Calculated properties

[RPBE-D3//r2SCAN+rVV10] MeOH adsorbed on bare monoclinic HfO2(001), coverage 0.95 per nm², reacted: split into CH3O (on Hf) and H (on O), 1 O-H bond opened (remark: the surface is metastable, as it has a lower form; other products may be lower): reactive adsorption energy from the gas (negative if exothermic) = -2.26 eV
[PBE0-D3(BJ)//ωB97X-D3(BJ)] the gas-phase ion-pair formation e⁻ + GeHEt3 → GeEt3⁺ + H⁻ + e⁻ (remark: not checked against measurements): 0 K thermochemical limit for the reaction = 8.92 eV
[transition-state theory on HSE06-D3(BJ)//r2SCAN+rVV10] amorphous Si3N4 with 4.3 NH2 and 4.3 NH per nm², reaction N-H* + MoCl5 → N-MoCl4* + HCl at a full inhibitor layer of 1,2,4-triazole (bound by triazole + NH2* → C2H2N3* + NH3; 3.4 per nm²), less one molecule per cell,, 1.16 nm² cell, gas at 10 Pa (remark: not checked against measurements; an unconfirmed saddle; its edge-sharing tetrahedra may be unusually reactive; one patch of a glass that a learned potential made; the slab has a lower form; with estimated vibrations): Arrhenius activation energy at 400 °C, relative to the adsorbed state = 1.45 eV, log10(k/s⁻¹) from the adsorbed state at 400 °C = 2.4, log10(k_rev/s⁻¹) at 400 °C = 10.5, log10 of the reactive sticking coefficient at 400 °C = -3.3
[B2GP-PLYP-D3(BJ)//ωB97X-D3(BJ)] the gas-phase dissociative electron attachment e⁻ + As(OEt) → As + OEt⁻ (remark: not checked against measurements): 0 K thermochemical limit for the reaction = 1.14 eV